Q: What does r²SCAN give for Pt₄Zn₂CdAl in #38?
A: The mixing energy relative to Pt₄Zn₃Al and Pt₄Cd₃Al in the I4/mmm structure is 41.10 meV per atom.